First-principles data

Task: estimate the LDA result for a (100) slab of orthorhombic Ta1 W1 (#65) (8.0 Å thin film).
Answer: electron work function 4.28 eV

Task: estimate the HSE06 result for tetragonal Ba2 O6 Pb1 Zr1 (#123).
Answer: calculated E_g 1.22 eV